According to DFT (PBEsol), the In<sub>Ge</sub> defect (5-fold site) in CaBe<sub>2</sub>Ge<sub>2</sub> (space group Cmme) (1 in every 12 substituted) has a DOS near E<sub>F</sub> (about ±0.4 eV) of 0.182 states/eV per atom.
At the DFT-LDA level, Ti3Co2PtGeSi2 (space group Amm2) shows a DOS near E<sub>F</sub> (about ±0.4 eV) of 0.767 states/eV per atom.
According to PBE+D3(BJ), Al substituting for Ga in CuGaSe2 (space group P3m1) (1 in 9) has a DOS near E<sub>F</sub> (about ±0.4 eV) of 0.203 states/eV per atom.
According to r2SCAN meta-GGA, Ti2Rh5Cu2Al5 (space group P4mm) has a DOS near E<sub>F</sub> (about ±0.4 eV) of 0.428 states/eV per atom and a degree of spin polarisation around E<sub>F</sub> of 7.22 %.